DFT results

formula; symmetry; functional; result
tetragonal CuZn₂AlSe₄; I-42m; r2SCAN meta-GGA; "ρ 5.03 g/cm^3; decomposition energy (negative if stable) 0 meV per atom; cohesive energy (E_coh) 3.37 eV per atom"
tetragonal LaCoSiN; P4/nmm; r2SCAN meta-GGA; "ρ 6.62 g/cm^3; decomposition energy (negative if stable) -75 meV per atom; cohesive energy (E_coh) 5.65 eV per atom; total DOS at the Fermi energy 0.36 per eV per atom"
orthorhombic Al₂GeS; Pna2₁; r2SCAN meta-GGA; "ρ 3.01 g/cm^3; decomposition energy (negative if stable) 45 meV per atom; cohesive energy (E_coh) 4.01 eV per atom"
Hg4ZnS5; R3m; r2SCAN meta-GGA; "ρ 6.92 g/cm^3; decomposition energy (negative if stable) 50 meV per atom; cohesive energy (E_coh) 2.15 eV per atom"